Computed values

copper zinc vanadium oxide (CuZnV2O7) (C2, monoclinic), (001)-oriented surface, Zn termination above O and, on the other side, Cu termination above O by DFT-r2SCAN => mean surface energy γ 0.66 J/m², offset of the empty surface band minimum below the bulk CBM 0.21 eV, average tensile surface stress (τ_11 + τ_22)/2 -1.4 N/m
intermetallic MnCoAl12 (Amm2, orthorhombic), (011)-oriented surface, Al termination above Al, 2 Al, 2 Al, Al and Mn and, on the other side, 2 Al termination above 2 Al, Al and Co by DFT-r2SCAN => mean surface energy γ 1.25 J/m², average tensile surface stress (τ_11 + τ_22)/2 1.5 N/m
intermetallic Ca2Ag3Au (Cm, monoclinic), (001)-oriented surface, CaAu termination above Ag and, on the other side, CaAg termination above Ag by DFT-r2SCAN => mean surface energy γ 0.75 J/m², average tensile surface stress (τ_11 + τ_22)/2 0.1 N/m
La5MnOs3O16 (P-1), (010) surface, ending in O over O, O, La, LaOs, La, O, O, 2 O, O, 2 O and Os and, on the other side, ending in 2 O over 2 O and OsO by r2SCAN+U => mean surface energy γ 1.45 J/m², occupied surface-state energy relative to the VBM 0.61 eV, average tensile surface stress (τ_11 + τ_22)/2 0.0 N/m
La5Si3O (I4/mcm), (101) surface, ending in La over SiO and, on the other side, ending in Si over La by DFT-r2SCAN => mean surface energy γ 0.93 J/m², average tensile surface stress (τ_11 + τ_22)/2 0.7 N/m
Ti8ON7 (Fm-3m, cubic), (100)-oriented surface, Ti termination above Ti2N4 and, on the other side, Ti4ON3 termination above Ti by DFT-r2SCAN => mean surface energy γ 1.53 J/m², average tensile surface stress (τ_11 + τ_22)/2 4.5 N/m
Fe6AlSi (P4/mmm), (001) surface, ending in FeSi over 2 Fe and, on the other side, ending in 2 Fe over FeAl by DFT-r2SCAN => mean surface energy γ 2.40 J/m², average tensile surface stress (τ_11 + τ_22)/2 2.7 N/m
Hf8C4N (R-3m, rhombohedral), (0001)-oriented surface, 4 Hf termination above 4 C and, on the other side, N termination above 4 Hf by DFT-r2SCAN => mean surface energy γ 2.20 J/m², average tensile surface stress (τ_11 + τ_22)/2 1.8 N/m
intermetallic Sc6MgIn (P4/mmm, tetragonal), (001)-oriented surface, ScIn termination above 2 Sc and, on the other side, 2 Sc termination above ScMg by DFT-r2SCAN => mean surface energy γ 1.20 J/m², average tensile surface stress (τ_11 + τ_22)/2 0.9 N/m
strontium niobium oxide (Sr2Nb5O9) (P4/mmm, tetragonal), (100)-oriented surface, Nb4O5 termination above Sr2NbO4 and, on the other side, Sr2NbO4 termination above Nb4O5 by DFT-r2SCAN => mean surface energy γ 1.33 J/m², average tensile surface stress (τ_11 + τ_22)/2 2.2 N/m
intermetallic K8Na3Tl13 (R-3m, rhombohedral), (01-12)-oriented surface, 2 Na termination above K and, on the other side, K termination above Tl by DFT-r2SCAN => mean surface energy γ 0.33 J/m², average tensile surface stress (τ_11 + τ_22)/2 0.2 N/m
Ta (P-421m), (001) surface, ending in 4 Ta over 11 Ta and, on the other side, ending in 11 Ta over 4 Ta by DFT-r2SCAN => mean surface energy γ 2.90 J/m², average tensile surface stress (τ_11 + τ_22)/2 3.2 N/m [experiment: Ta (Im-3m): mean surface energy 2.5 J/m² (solid-vapor, at the melting point)]